First-principles data

Within GGA-PBEsol, NaLi2N3O6 (Imm2) (remark: doubtful: it includes the strain energy of another functional's geometry) is found to have an energy of mixing from NaNO2 and LiNO2 in the Imm2 structure of 13.00 meV/atom.